Calculations on a WSSe homobilayer with atomic sequence Se-W-S-S-W-Se from the bottom, on the sliding pathway from AbA BcB to AbA CaC (at +4% biaxial strain, sites lettered from the bottom, anions in capitals) with DFT (LDA) (remark: not checked against measurements) yield a monolayer 2D elastic constant C11 of 108.0 N/m and a monolayer 2D elastic constant C12 of 21.8 N/m.
Calculations on a stack of two antiparallel MgI2 monolayers slipping from the AbC AcB to the AbC BaC stacking sequence (sites lettered from the bottom, anions in capitals) with r²SCAN+rVV10 (remark: not checked against measurements) yield a monolayer 2D elastic constant C11 of 34.4 N/m and a monolayer 2D elastic constant C12 of 9.2 N/m.